Calculated properties

| Crystal | Case | Method | Remark | Bader charge of the attacked Mg [e] | Bader charge of the leaving O [e] | Bader charge of the molecule's attacking H [e] | Bader charge of the transferred H [e] |
|---|---|---|---|---|---|---|---|
| amorphous MgSiO3 | reaction Mg-O + H2 → Mg-H + H-O of one molecule with one Mg-O bond, at one 2.02 Å bond picked for a low product, with the attacked Mg bonded to 5 O, and the leaving O to 1 Si and 2 Mg at angles of 91° and 137° to the bond, with the molecule beside it, before it reacts | r2SCAN+rVV10 | a learned potential made the glass; other bonds change too | 1.72 | -1.63 | -0.01 | -0.01 |